Al2 Ga1 In1 P1 Sb3 (Amm2, orthorhombic) was studied in DFT-PBEsol, where its formation energy equals -0.10 eV/atom.
K1 Rb3 Se4 Zn2 (Cm, monoclinic) was studied in DFT-HSE06, where its formation energy equals -1.16 eV/atom.
Within DFT (LDA), Ca1 F6 In1 Mn1 (P312, trigonal) (remark: doubtful: it includes the strain energy of another functional's geometry) is found to have a formation energy of -2.89 eV/atom.
Cu3 Ir1 Mg4 (P4/mmm, tetragonal) was studied in PET-MAD-S 1.6 (machine-learned potential), where its formation energy equals -0.18 eV/atom.
Within DFT-HSE06, C2 In2 Ti1 Zr3 (P3m1, trigonal) is found to have a formation energy of -0.83 eV/atom.
SrNb2O6 (C2/m) was studied in SCAN (remark: doubtful: it includes the strain energy of another functional's geometry), where its formation energy equals -3.03 eV/atom.
Ba2 Cd1 Zn1 (P4/mmm, tetragonal) was studied in DFT-HSE06, where its formation energy equals -0.22 eV/atom.
Within MACE-MPA-0 (machine-learned potential), Ga3Al2P4N (R3m) is found to have a formation energy of -0.40 eV/atom.
B4 Fe2 Ni4 Pd1 Pt1 (Amm2, orthorhombic) was studied in DFT-PBEsol, where its formation energy equals -0.21 eV/atom.
Co2 In1 Pd1 Sb1 (P3m1, trigonal) was studied in DFT (LDA), where its formation energy equals -0.14 eV/atom.
Within PET-OMat-S (machine-learned potential), Al3 Pd1 Zr2 (R-3m, rhombohedral) is found to have a formation energy of -0.70 eV/atom.
Within PET-OMat-S (machine-learned potential), Si1 Ti1 W1 (P4/nmm, tetragonal) is found to have a formation energy of -0.41 eV/atom.
MgTi2Pt2 (Immm) was studied in PET-OMat-S (machine-learned potential), where its formation energy equals -0.67 eV/atom.
Within DFT-PBEsol, Sc2GaAl (Fm-3m) is found to have a formation energy of -0.54 eV/atom.
Within DFT-PBEsol, ZrSi2N4 (R3m) is found to have a formation energy of -1.06 eV/atom.
Within DFT-r2SCAN, Au1 Ba1 P1 (P6_3/mmc, hexagonal) is found to have a formation energy of -1.04 eV/atom.
Ag1 Ni2 Si1 (I4/mcm, tetragonal) was studied in MACE-MPA-0 (machine-learned potential), where its formation energy equals -0.08 eV/atom.
Within DFT (LDA), Ba2 O6 Sn1 Zr1 (Fm-3m, cubic) is found to have a formation energy of -3.23 eV/atom.
In3 La1 Pt1 (I4mm, tetragonal) was studied in DFT-r2SCAN, where its formation energy equals -0.74 eV/atom.
Cd2 Cu1 In1 Se4 (Cm, monoclinic) was studied in r2SCAN+D3(BJ)-ATM, where its formation energy equals -0.61 eV/atom.
Within DFT-HSE06, Mn1 Sn1 Zn1 (P4/nmm, tetragonal) (remark: not the ground state) is found to have a formation energy of -0.03 eV/atom.
Within optB86b-vdW, Al1 In2 N1 Sb2 (P3m1, trigonal) (remark: doubtful: it includes the strain energy of another functional's geometry) is found to have a formation energy of 0.06 eV/atom.
Ca2 Co3 Zn1 (R-3m, rhombohedral) was studied in DFT-PBEsol, where its formation energy equals 0.04 eV/atom.
Within DFT-HSE06, Ag3 Ca1 Zn2 (P6/mmm, hexagonal) (remark: doubtful: it includes the strain energy of another functional's geometry) is found to have a formation energy of -0.18 eV/atom.
Ta1 W3 (Pm-3n, cubic) was studied in PET-OMAD-S (machine-learned potential), where its formation energy equals 0.11 eV/atom.
Within DFT-r2SCAN, Hg1 Pb3 Se2 Te2 (P3m1, trigonal) is found to have a formation energy of -0.34 eV/atom.
C2 Si2 Ta1 Ti3 (Pmm2, orthorhombic) was studied in SOGGA, where its formation energy equals -0.33 eV/atom.
Au1 Cu4 Sc1 (F-43m, cubic) was studied in DFT-r2SCAN, where its formation energy equals -0.33 eV/atom.
Al1 Ba2 Cu1 (R3m, rhombohedral) was studied in r2SCAN+SOC, where its formation energy equals -0.12 eV/atom.
L12 TaRh3 was studied in r2SCAN+SOC, where its formation energy equals -0.64 eV/atom.
Within r2SCAN+D3(BJ), Pt1 Ta1 (P4/nmm, tetragonal) is found to have a formation energy of -0.68 eV/atom.
Within DFT-PBEsol, Ba1 La4 O10 Sr1 Zn2 (I422, tetragonal) is found to have a formation energy of -2.86 eV/atom.